Computed values

formula  symmetry  theory  result
TaMn₂B₄  Immm  r²SCAN  second-order elastic constant C11 609 GPa; second-order elastic constant C12 151 GPa; second-order elastic constant C13 94.9 GPa; second-order elastic constant C22 468 GPa; second-order elastic constant C23 116 GPa; second-order elastic constant C33 570 GPa
CoTi₃Sn₂(PO₄)₆  P1  r2SCAN+U  modulus of the Co atomic spin moment with SO coupling 2.61 Bohr magnetons; total spin moment (SOC included) 3.00 μB per formula unit